| compound | symmetry | functional | N(EF) [per eV per atom] |
|---|---|---|---|
| Ta5ZrC5 | No. 12 | DFT (r2SCAN) | 0.29 |
| Co2Ba2Ge2N | No. 2 | DFT (r2SCAN) | 0.37 |
| In3Ti3Zr | No. 176 | DFT (r2SCAN) | 0.62 |
| TiMo7 | P4/mmm | DFT (r2SCAN) | 0.49 |
| NbMnFeGa | F-43m | DFT (r2SCAN) | 0.30 |
| BaCaAuZn | Amm2 | DFT (r2SCAN) | 0.67 |
| Zn4PtMg5 | No. 123 | DFT (r2SCAN) | 0.27 |
| NiCoMnSi | No. 216 | DFT (r2SCAN) | 0.34 |
| Ba3IrIn2 | C2/c | DFT (r2SCAN) | 0.73 |
| PuRhRbS3 | No. 11 | r²SCAN+rVV10 | 0.58 |
| Ni6ZrSi4 | No. 187 | DFT (r2SCAN) | 0.70 |
| LaIr2Al9 | I41/amd | DFT (r2SCAN) | 0.38 |
| Pd2Sr3Sb4 | No. 12 | r²SCAN+rVV10 | 0.35 |
| BaNd2Mn2O7 | I4/mmm | r²SCAN+U | 0.079 |
| Sc2CH2 | No. 164 | DFT (r2SCAN) | 0.10 |
| GaIr5Ta4 | No. 47 | DFT (r2SCAN) | 0.63 |
| InCo2Ti3 | No. 123 | DFT (r2SCAN) | 0.51 |
| Ti2Ru5GeB2 | P4/mbm | DFT (r2SCAN) | 0.44 |
| Ta2CoNiIr2Zn2 | P-4m2 | DFT (r2SCAN) | 0.44 |
| W2NiIr | Pmm2 | DFT (r2SCAN) | 0.61 |
| ordered Ba0.5Ca0.5MgGa | No. 164 | DFT (r2SCAN) | 0.51 |
| SnPdRhSc | No. 216 | DFT (r2SCAN) | 0.58 |
| Au2PdMn | No. 123 | DFT (r2SCAN) | 0.28 |
| Au2BaGe2 | No. 129 | DFT (r2SCAN) | 0.41 |
| GaRh5Ca2Ge2 | No. 127 | DFT (r2SCAN) | 0.34 |
| Ni12MnHf3 | No. 123 | DFT (r2SCAN) | 0.28 |
| ordered PdIn0.5Ga0.5 | No. 4 | DFT (r2SCAN) | 0.29 |
| L21 InNi2U | - | DFT (r2SCAN) | 1.21 |
| Dy2B4C | No. 71 | DFT (r2SCAN) | 0.22 |
| Cu8GaAl2 | C2/m | DFT (r2SCAN) | 0.27 |
| Cu2Pd2Ti3As4 | No. 6 | DFT (r2SCAN) | 0.47 |
| Y3IrPt2Zn3 | P-62m | DFT (r2SCAN) | 0.55 |